1. zinc-blende GaAs, Se–H defect pair (Se_{As}–H_{i}), charge state +1, total spin 1/2, approximate point group C3v: r2SCAN on HSE06 geometries (remark: this charge is never the stable one) total spin population on the As atoms 0.21 electrons, total spin population on the Ga atoms 0.22 electrons, total spin population on the H atoms 0.22 electrons, total spin population on the Se atoms 0.36 electrons